DFT results

tetragonal LaCu4P3 (P4/mmm, No. 123), oxygen-on-phosphorus substitution (4-fold site), 1-in-12 replacement by r2SCAN+D4 -> substitution energy -0.56 eV
rhombohedral Ba2PtCuZn6 (R-3m, No. 166), lithium-on-zinc substitution, 1-in-18 replacement by DFT (r2SCAN) -> substitution energy 0.10 eV
CdO (Fm-3m), Gd substituting for Cd, 1 in 16 by DFT (r2SCAN) -> substitution energy -5.20 eV
tetragonal Mg2CdHgTe4 (I-4, No. 82), arsenic-on-tellurium substitution, 1-in-16 replacement by WC (remark: doubtful: it includes the strain energy of another functional's geometry) -> substitution energy 1.47 eV
orthorhombic AgCNS (Pnnm), Fe substituting for Ag, 1 in 8 by hybrid DFT (HSE06) (remark: doubtful: it includes the strain energy of another functional's geometry) -> substitution energy 0.23 eV
tetragonal Cd2Hg3Zn3S8 (P-4, No. 81), magnesium-on-zinc substitution (site 1 of 2), 1-in-6 replacement by hybrid DFT (HSE06) (remark: doubtful: it includes the strain energy of another functional's geometry) -> substitution energy -1.22 eV
NbCo4Ni (F-43m), Hf substituting for Nb, 1 in 4 by AM05 (remark: doubtful: it includes the strain energy of another functional's geometry) -> substitution energy -0.64 eV
K2NiF4-type Ca2SiO4, lead-on-silicon substitution, 1-in-5 replacement by r2SCAN+SOC (remark: doubtful: it includes the strain energy of another functional's geometry) -> substitution energy 8.71 eV